Calculated properties

Crystal & Space group & Theory & Result \\
\hline
Th$_4$GeAsS$_2$ & P2/m & r2SCAN+rVV10 & 6d-projected electron count per Th site in the occupied bands 2.7; occupied Th 6d band centre relative to E$_F$ -3.12 eV; 5f-projected electron count per Th site in the occupied bands 0.6; occupied Th 5f band centre relative to E$_F$ -1.85 eV; 4s-projected electron count per Ge site in the occupied bands 1.2; occupied Ge 4s band centre relative to E$_F$ -8.32 eV \\
Al$_3$Au$_4$La$_2$Ge & P$\bar{4}$m2 & DFT (r2SCAN) & 5d-projected electron count per La site in the occupied bands 2.2; occupied La 5d band centre relative to E$_F$ -2.37 eV; 4f-projected electron count per La site in the occupied bands 0.2; occupied La 4f band centre relative to E$_F$ -1.97 eV; 5d-projected electron count per Au site in the occupied bands 9.5; occupied Au 5d band centre relative to E$_F$ -5.40 eV \\